| formula | symmetry | case | functional | remark | result |
|---|---|---|---|---|---|
| o-HfO₂ | No. 29 | N on the O site, O site with Hf coordination number 3 and average bond distance 2.10 Å, supercell moment 0 μB for charge +3, 1 μB for charge +2 | DD-r2SCAN + one-dimensional multiphonon theory with HSE06 coupling | it has rearranged away from the named sites; a lower electronic state was found; the carrier changes its orbital on the way; one vibration describes it poorly; such values missed their lab check badly, and real capture can be far faster | direct multiphonon capture cross-section at 300 K (hole capture at charge +2) 6.2e-20 cm² |
| bixbyite In₂O₃ | No. 206 | N on the O site, total spin moment of 1 μB in the 0 charge state and 0 μB in the -1 charge state | DD-r2SCAN + one-dimensional multiphonon theory with HSE06 coupling | depends on where the coupling is taken; such values missed their lab check badly, and real capture can be far faster | direct multiphonon capture cross-section at 300 K (electron capture at charge 0) 1.5e-19 cm² |
| HfZrO4 | Pc | W on Hf's site next to interstitial H, net spin 1 μB at charge +2 and 2 μB at charge +1, in a metastable form at charge +2 | r2SCAN + one-dimensional multiphonon theory with HSE06 coupling | the pair isn't bound at some charges; other routes probably dominate; such values missed their lab check badly, and real capture can be far faster | direct multiphonon capture cross-section at 300 K (electron capture at charge +2) 1.2e-19 cm² |
| zinc-blende ZnS | - | P on the S site, total spin moment of 0 μB in the +3 charge state and 1 μB in the +2 charge state | r2SCAN + one-dimensional multiphonon theory with HSE06 coupling | it has rearranged away from the named sites; one charge is never the lowest (negative U); one vibration describes it poorly; one charge would lose its carrier to a band; from an extrapolated curve; other routes probably dominate; such values missed their lab check badly, and real capture can be far faster | direct multiphonon capture cross-section at 300 K (electron capture at charge +3) 2.7e-18 cm² |
| α-GaN | - | Cd on the Ga site complexed with Cd on the Ga site, total spin moment of 1 μB in the -1 charge state and 0 μB in the -2 charge state | HSE06 + one-dimensional multiphonon theory | the pair isn't bound at some charges; from an extrapolated curve; other routes probably dominate; such values missed their lab check badly, and real capture can be far faster | direct multiphonon capture cross-section at 300 K (hole capture at charge -2) 1.5e-18 cm²; direct multiphonon capture cross-section at 150 K (hole capture at charge -2) 1.3e-18 cm²; direct multiphonon capture cross-section at 450 K (hole capture at charge -2) 2.9e-18 cm²; direct multiphonon capture coefficient at 300 K (hole capture at charge -2) 1.5e-11 cm³/s; activation energy of the capture cross-section near 300 K (hole capture at charge -2) 0.03 eV |
| wurtzite ZnO | No. 186 | Mo on the Zn site, total spin moment of 1 μB in the +3 charge state and 2 μB in the +2 charge state | r2SCAN + one-dimensional multiphonon theory with HSE06 coupling | from an extrapolated curve; other routes probably dominate; such values missed their lab check badly, and real capture can be far faster | direct multiphonon capture cross-section at 300 K (electron capture at charge +3) 4.1e-15 cm² |
| zinc-blende AlAs | - | vacancy on the As sublattice, total spin moment of 0 μB in the +3 charge state and 1 μB in the +2 charge state | HISS + one-dimensional multiphonon theory with HSE06 coupling | one charge is never the lowest (negative U); other routes probably dominate; such values missed their lab check badly, and real capture can be far faster | direct multiphonon capture cross-section at 300 K (hole capture at charge +2) 1.1e-21 cm² |
| cubic BAs | - | Ni on the B site, total spin moment of 2 μB in the -1 charge state and 1 μB in the -2 charge state | DD-r2SCAN + one-dimensional multiphonon theory with HSE06 coupling | from an extrapolated curve; such values missed their lab check badly, and real capture can be far faster | direct multiphonon capture cross-section at 300 K (electron capture at charge -1) 4e-17 cm² |
| HfSiO₄ | No. 141 | Ge on the Hf site, total spin moment of 0 μB in the 0 charge state and 1 μB in the -1 charge state | r2SCAN + one-dimensional multiphonon theory with HSE06 coupling | one charge is never the lowest (negative U); such values missed their lab check badly, and real capture can be far faster | direct multiphonon capture cross-section at 300 K (electron capture at charge 0) 1.8e-17 cm² |
| 4H-SiC | P63mc | vanadium (V, which isn't a vacancy) on Si's site next to a vacancy of C, on the hexagonal site of C and the hexagonal site of Si, net spin 2 μB at charge +1 and 1 μB at charge 0 | r2SCAN + one-dimensional multiphonon theory with HSE06 coupling | the spin is unsure; from an extrapolated curve; other routes probably dominate; such values missed their lab check badly, and real capture can be far faster | direct multiphonon capture cross-section at 300 K (electron capture at charge +1) 5.1e-20 cm² |
| ZB GaAs | - | Sn on the Ga site complexed with a vacancy on the Ga sublattice, total spin moment of 1 μB in the -1 charge state and 0 μB in the -2 charge state | r2SCAN + one-dimensional multiphonon theory with HSE06 coupling | depends on the cell's size; other routes probably dominate; such values missed their lab check badly, and real capture can be far faster | direct multiphonon capture cross-section at 300 K (electron capture at charge -1) 2.9e-20 cm² |
| zinc-blende GaP | F-43m | Re on Ga's site, net spin 1 μB at charge +1 and 0 μB at charge 0 | DD-r2SCAN + one-dimensional multiphonon theory with HSE06 coupling | from an extrapolated curve; other routes probably dominate; such values missed their lab check badly, and real capture can be far faster | direct multiphonon capture cross-section at 300 K (hole capture at charge 0) 9.8e-21 cm² |